Simulation summary

crystal & case & functional & remark & reaction energy of the ligand uptake step [eV] \\
\hline
chlorinated monoclinic HfO2(-111), with 9.2 Cl per nm² & reaction Hf(NMe3)* + NMe3(g) → Hf(NMe3)2* at a top Hf atom (originally bonded to 4 O and 3 Cl), 1.31 nm² cell & HSE06-D3(BJ)//r2SCAN+rVV10 & not checked against measurements; a state may be metastable; includes the strain of a crowded layer; may include a rearrangement of the surface & -0.58 \\
α-AlF3(01-12) at its fivefold site & reaction Al* + CH3CN(g) → Al(CH3CN)* at a top Al atom (originally bonded to 5 F), 1.92 nm² cell & rev-vdW-DF2//r2SCAN+rVV10 & not checked against measurements & -1.78 \\
amorphous Al$_2$O$_3$ at zero adsorbate coverage & reaction Al* + CF3COOH(g) → Al(CF3COO)* + H* (on O) at a top Al atom (originally bonded to 3 O), 1.11 nm² surface cell & RPBE//r2SCAN+rVV10 & not checked against measurements; one patch of a glass that a learned potential made & -1.79 \\